- NiPS in P2_13: r²SCAN (remark: the magnetic order is undecided) magnetic moment 0.19 Bohr magnetons per atom
- CoNi3N in Pm-3m: r²SCAN magnetic moment 0.63 Bohr magnetons per atom
- AlInSe3 in Cmc2_1: r2SCAN+rVV10 magnetic moment 0.00 Bohr magnetons per atom
- Cd2LaSbO6 in R-3: r²SCAN magnetic moment 0.00 Bohr magnetons per atom
- K2BrClF2 in Cm: r2SCAN+rVV10 magnetic moment 0.00 Bohr magnetons per atom
- HgSrOSe in R3m: LDA magnetic moment 0.00 Bohr magnetons per atom
- BiTb in Fm-3m: r2SCAN+rVV10 (remark: 4f moments left out) magnetic moment 0.00 Bohr magnetons per atom
- Ti4K2O9 in C2/m: r²SCAN magnetic moment 0.00 Bohr magnetons per atom
- GaZnON in Pmn2_1: r2SCAN+rVV10 magnetic moment 0.00 Bohr magnetons per atom
- AgHgAuS2 in P-1: r2SCAN+rVV10 magnetic moment 0.00 Bohr magnetons per atom
- K2CdF4 in I4/mmm: r²SCAN magnetic moment 0.00 Bohr magnetons per atom
- TaTi2O in R-3m: r²SCAN magnetic moment 0.00 Bohr magnetons per atom